When the aqueous cleavage of the Si-H bond of Si(GeH3)2F-H (a cluster model of SiGe) by HF2⁻ (3 further explicit waters, etchant at 1 mol/L, associative path) is calculated with r²SCAN-D4/SMD//B3LYP-D4 (remark: this method missed its lab check; B3LYP-D4 and ωB97M-V disagree, so the saddle may be misplaced), the Δ‡G at 25 °C (greatest increase from the reactants or any preceding local minimum) is 43.1 kJ/mol and the common logarithm of the transition-state theory (TST) rate per bond per second in 1 molar etchant at 25 °C is 5.2. We ran LC-ωPBE-D3(BJ)/SMD//B3LYP-D4 on aqueous Si-O bond rupture in the Si(NHSiH3)(OSiH3)(OH)-OSiH3 cluster model of Si oxynitride with OH⁻ as the etching species (3 further explicit waters, etchant at 1 mol/L, associative path) (remark: this method missed its lab check) and found that its Δ‡G at 25 °C (greatest increase from the reactants or any preceding local minimum) is 49.9 kJ/mol and its common logarithm of the transition-state theory (TST) rate per bond per second in 1 molar etchant at 25 °C is 4.1. We ran ωB97M-V/SMD//B3LYP-D4 on the Ge-Ge bond-breaking step in germanium etching by aqueous F⁻ (cluster model GeH2(OH)-GeH3) (3 further explicit waters, etchant at 1 mol/L, associative path) (remark: this method missed its lab check; ωB97M-V's barriers for Ge and SiGe are far above those from measured etch rates) and found that its Δ‡G at 25 °C (greatest increase from the reactants or any preceding local minimum) is 126.7 kJ/mol, its common logarithm of the transition-state theory (TST) rate per bond per second in 1 molar etchant at 25 °C is -9.4 and its log_10 of the second-order transition-state theory rate constant per bond in M⁻¹ s⁻¹ (25 °C, dilute limit) is -9.4. When the scission by aqueous OH⁻ of the Zr–N bond in a Zr(OH)3-NHZr(OH)3 cluster modeling the oxidized surface of zirconium nitride (3 further explicit waters, etchant at 1 mol/L, hydrolysis) is calculated with ωB97M-V/SMD//B3LYP-D4 (remark: this method missed its lab check; rough, as its top isn't a saddle; the metal has fewer neighbors than in many solids, so may react far more easily than its film; the metal may hold too few waters; ωB97M-V's barriers on metals are below measured ones; forms with a further bridge, which can be much lower, were left out), the Δ‡G at 25 °C (greatest increase from the reactants or any preceding local minimum) is 44.8 kJ/mol and the common logarithm of the transition-state theory (TST) rate per bond per second in 1 molar etchant at 25 °C is 5.0. We ran r²SCAN-D4/SMD//B3LYP-D4 on the aqueous cleavage of the B-N bond of B(NH2)(OH)-NHB(NH2)2 (a cluster model of boron nitride) by F⁻ (3 further explicit waters, etchant at 1 mol/L, associative path) (remark: this method missed its lab check) and found that its Δ‡G at 25 °C (greatest increase from the reactants or any preceding local minimum) is 82.9 kJ/mol and its common logarithm of the transition-state theory (TST) rate per bond per second in 1 molar etchant at 25 °C is -1.7. When the aqueous cleavage of the Si-O bond of Si(OSiH3)2(NH2)-OSiH3 (a cluster model of silicon oxynitride) by water (helped by H3PO4) (3 further explicit waters, etchant at 1 mol/L, associative path) is calculated with LC-ωPBE-D3(BJ)/SMD//B3LYP-D4 (remark: this method missed its lab check), the Δ‡G at 25 °C (greatest increase from the reactants or any preceding local minimum) is 28.7 kJ/mol and the common logarithm of the transition-state theory (TST) rate per bond per second in 1 molar etchant at 25 °C is 7.8. When the cleavage of the Si–Si bond in the Si cluster model Si(OH)3-SiH3 by HCl in water (3 further explicit waters, etchant at 1 mol/L, its parts already together, an alternative to the lowest path found, associative path) is calculated with ωB97M-V/C-PCM//B3LYP-D4 (remark: this method missed its lab check), the Δ‡G at 25 °C (greatest increase from the reactants or any preceding local minimum) is 129.5 kJ/mol. We ran LC-ωPBE-D3(BJ)/SMD//B3LYP-D4 on splitting of Si(OSiH3)2(CH3)–OSiH3 (a cluster mimicking low-k organosilica) at the Si–O bond by H3PO4 under aqueous conditions (3 further explicit waters, etchant at 1 mol/L, an alternative to the lowest path found, direct path with no adduct) (remark: this method missed its lab check) and found that its Δ‡G at 25 °C (greatest increase from the reactants or any preceding local minimum) is 92.5 kJ/mol. When Nb–N bond scission by HCl(aq) in the NbO(OH)2-NHNbO(OH)2 cluster model of an oxidized Nb nitride surface (3 further explicit waters, etchant at 1 mol/L, its parts already together, a path on which the metal first binds the new group) is calculated with ωB97M-V/SMD//B3LYP-D4 (remark: this method missed its lab check; rough, as its top isn't a saddle; the metal has fewer neighbors than in many solids, so may react far more easily than its film; the metal may hold too few waters; ωB97M-V's barriers on metals are below measured ones; forms with a further bridge, which can be much lower, were left out), the Δ‡G at 25 °C (greatest increase from the reactants or any preceding local minimum) is 31.7 kJ/mol and the common logarithm of the transition-state theory (TST) rate per bond per second with 1 molar pre-associated etchant at 25 °C is 7.2. When the aqueous reaction of water with the SnO2 model cluster Sn(OH)3-OSn(OH)3 that breaks the Sn–O bond (4 further explicit waters, in pure water, hydrolysis) is calculated with LC-ωPBE-D3(BJ)/SMD//B3LYP-D4 (remark: this method missed its lab check; the metal has fewer neighbors than in many solids, so may react far more easily than its film; the metal may hold too few waters; ωB97M-V's barriers on metals are below measured ones; forms with a further bridge, which can be much lower, were left out), the Δ‡G at 25 °C (greatest increase from the reactants or any preceding local minimum) is 45.4 kJ/mol and the log10 of the pseudo-first-order Eyring rate constant per bond in s⁻¹ at 25 °C in pure water is 4.8. When the wet-etch step in which aqueous F⁻ together with NH4⁺ breaks the Si-O bond of Si(OSiH3)(OH)2-OSiH3 (cluster model for SiO2) (3 further explicit waters, etchant at 1 mol/L, its parts already together, an alternative to the lowest path found, associative path) is calculated with LC-ωPBE-D3(BJ)/SMD//B3LYP-D4 (remark: this method missed its lab check), the Δ‡G at 25 °C (greatest increase from the reactants or any preceding local minimum) is 76.6 kJ/mol. We ran PBE0-D3(BJ)/SMD//B3LYP-D4 on the aqueous etch step in which water breaks the Ge-H bond of SiGe (modeled as the cluster GeH(SiH3)2-H) (3 further explicit waters, in pure water, direct path with no adduct) (remark: this method missed its lab check; ωB97M-V's barriers for Ge and SiGe are far above those from measured etch rates) and found that its Δ‡G at 25 °C (greatest increase from the reactants or any preceding local minimum) is 177.1 kJ/mol and its log10 of the pseudo-first-order Eyring rate constant per bond in s⁻¹ at 25 °C in pure water is -18.2. We ran r²SCAN-D4/SMD//B3LYP-D4 on the aqueous oxidation of the Si-Si bond of SiH(OH)-Si on an edge of a ten-atom cage cut from silicon and capped with H, as on a (100) face (a cluster model of silicon) by peracetic acid (3 further explicit waters, etchant at 1 mol/L, an alternative to the lowest path found, multistep oxidation) (remark: this method missed its lab check) and found that its Δ‡G at 25 °C (greatest increase from the reactants or any preceding local minimum) is 58.1 kJ/mol. When the aqueous cleavage of the Si-O bond of Si(OPO(OH)2)(OSiH3)2-OSiH3 (a cluster model of SiO2) by H3PO4 (3 further explicit waters, etchant at 1 mol/L, associative path) is calculated with ωB97M-V/SMD//B3LYP-D4 (remark: this method missed its lab check), the Δ‡G at 25 °C (greatest increase from the reactants or any preceding local minimum) is 40.7 kJ/mol, the common logarithm of the transition-state theory (TST) rate per bond per second in 1 molar etchant at 25 °C is 5.7 and the log_10 of the second-order transition-state theory rate constant per bond in M⁻¹ s⁻¹ (25 °C, dilute limit) is 6.4. We ran ωB97M-V/C-PCM//B3LYP-D4 on the aqueous cleavage of the Si-O bond of Si(OSiH3)3-OH (a cluster model of SiO2) by HF with H3O⁺ (3 further explicit waters, etchant at 1 mol/L, its parts already together, associative path) (remark: this method missed its lab check) and found that its Δ‡G at 25 °C (greatest increase from the reactants or any preceding local minimum) is 80.7 kJ/mol and its common logarithm of the transition-state theory (TST) rate per bond per second with 1 molar pre-associated etchant at 25 °C is -1.3. When the oxidative attack of ClO⁻ on the Si–Si bond of the SiH(SiH3)2–SiH3 cluster model of Si in water (3 further explicit waters, etchant at 1 mol/L, an alternative to the lowest path found, multistep oxidation) is calculated with DLPNO-CCSD(T)/CBS//B3LYP-D4 plus ωB97M-V/SMD solvation (remark: this method missed its lab check; the vibrations don't confirm a saddle), the Δ‡G at 25 °C (greatest increase from the reactants or any preceding local minimum) is 56.0 kJ/mol.